DFT results

Within DFT (PBE), orthorhombic WMoS2O2 (Cmmm) (remark: doubtful: it includes the strain energy of another functional's geometry) is found to have a mixing enthalpy with respect to Cmmm WMoO4 and Cmmm WMoS4 of 131.4 meV/atom.
orthorhombic WMoS3O (Amm2) was studied in revTPSS (remark: doubtful: it includes the strain energy of another functional's geometry), where its mixing enthalpy with respect to Cmmm WMoO4 and Cmmm WMoS4 equals 96.92 meV/atom.